Calculated properties

r²SCAN gives EuNb2O6 [Pnma] a net magnetization of 0.00 μB per atom.